Simulation summary

r2SCAN run on Ti-site Be in amorphous TiSi, mean over sites (remark: not checked against measurements; a learned potential made the glass; some hops end in hardly any well; sites were chosen for an easy hop of the host's atom) finished: migration energy for exchange with a neighbouring Ti vacancy = 0.28 eV